Ca1 Cl3 In1 in R3m, #160
functional: PET-OMAD-S (machine-learned potential)
remark: without LO-TO splitting
highest-frequency Γ mode without LO–TO splitting: 265 cm^-1

Ga2 In1 Mg3 Pd2 Ru1 in Amm2, #38
functional: PBEsol
remark: without LO-TO splitting
highest-frequency Γ mode without LO–TO splitting: 281 cm^-1

Ge1 Si7 in P-4m2, #115
functional: r2SCAN
remark: without LO-TO splitting
highest-frequency Γ mode without LO–TO splitting: 509 cm^-1

As1 La3 S3 in P2_1/m, #11
functional: SOGGA
remark: without LO-TO splitting
highest-frequency Γ mode without LO–TO splitting: 318 cm^-1

Au2 Cu4 Sn3 in C2/m, #12
functional: PET-OMAD-S (machine-learned potential)
remark: without LO-TO splitting
highest-frequency Γ mode without LO–TO splitting: 230 cm^-1

Cs2 Ge1 Mg1 S4 in I-42m, #121
functional: r2SCAN
remark: without LO-TO splitting
highest-frequency Γ mode without LO–TO splitting: 387 cm^-1

Au2 S2 Se1 Sn1 in Cmc2_1, #36
functional: PBEsol
remark: without LO-TO splitting
highest-frequency Γ mode without LO–TO splitting: 372 cm^-1

HfZrW2C4 in P2/m
functional: PBEsol
remark: without LO-TO splitting
highest-frequency Γ mode without LO–TO splitting: 694 cm^-1

Mn5 Te4 in I4/m, #87
functional: MACE-MPA-0 (machine-learned potential)
remark: without LO-TO splitting
highest-frequency Γ mode without LO–TO splitting: 202 cm^-1

Bi1 Hf4 In1 in Cmmm, #65
functional: PET-MAD-S 1.6 (machine-learned potential)
remark: without LO-TO splitting
highest-frequency Γ mode without LO–TO splitting: 159 cm^-1

Cd3 Cl3 P1 in Pm, #6
functional: PBEsol
remark: without LO-TO splitting
highest-frequency Γ mode without LO–TO splitting: 356 cm^-1

Fe1 Ni7 in P-6m2, #187
functional: PET-OMat-S (machine-learned potential)
remark: without LO-TO splitting
highest-frequency Γ mode without LO–TO splitting: 290 cm^-1

CdGaAsSe in R3m
functional: PET-OMat-S (machine-learned potential)
remark: without LO-TO splitting
highest-frequency Γ mode without LO–TO splitting: 231 cm^-1

Cd1 S1 Si1 in P3m1, #156
functional: r2SCAN+rVV10
remark: without LO-TO splitting
highest-frequency Γ mode without LO–TO splitting: 520 cm^-1

As1 In1 P1 Pd5 Y1 in P4mm, #99
functional: MACE-MPA-0 (machine-learned potential)
remark: without LO-TO splitting
highest-frequency Γ mode without LO–TO splitting: 292 cm^-1

Hg2 La1 Tl1 in Fm-3m, #225
functional: PBEsol
remark: without LO-TO splitting
highest-frequency Γ mode without LO–TO splitting: 108 cm^-1